Computed values

* Ba3FeTa2O9 (barium iron tantalum oxide) in P-3m1, no. 164, Fe_{Ta}^{0} center, 30 atoms per supercell, pure elements as reference: MS0 (remark: doubtful: it includes the strain energy of another functional's geometry) formation energy 4.67 eV
* Sc-Ta-Co compound Sc3TaCo4 in P4/mmm, no. 123, Sc_{Ta}^{0} center, 32 atoms per supercell, pure elements as reference: SevenNet-l3i5 (machine-learned potential) formation energy -0.32 eV